Calculated properties

According to r2SCAN+SOC, a (110)-oriented surface of BaLa₂Zn₃ (P4/mmm) (thickness t = 5.3 Å) (remark: doubtful: it includes the strain energy of another functional's geometry) has a surface energy per unit area of 0.7 J/m².
According to HSE03, the (11-20) surface of Ni2CuAl5 (R3m) (5.6 Å film) (remark: doubtful: it includes the strain energy of another functional's geometry) has a surface energy per unit area of 1.3 J/m².